Calculated properties

compound & system & method & remark & quadrupole coupling C_Q of ¹⁷O [MHz] & field-gradient asymmetry η \\
\hline
am-InGaZnO4 & O atom (bonded to 3 In and 1 Zn; 3.42 Å from the defect) at an O vacancy holding one H (charge -1; as H on metal; the missing O was bonded to 2 Ga and 1 Zn; nearest metals Ga at 1.6 Å, Zn at 1.6 Å, Ga at 1.9 Å, Zn at 3.6 Å and Ga at 3.8 Å) & r2SCAN meta-GGA & such values missed their lab check; a learned potential made the glass; metals trap two of the electrons, and in HSE06 such forms are almost never as stable as charge +1; includes a lasting rearrangement of the glass & -2.06 & 0.41 \\